Simulation summary

Mg2MnPBr3 (P-3m1) was studied in r2SCAN+rVV10, where its volume equals 23.4 Å³ per atom.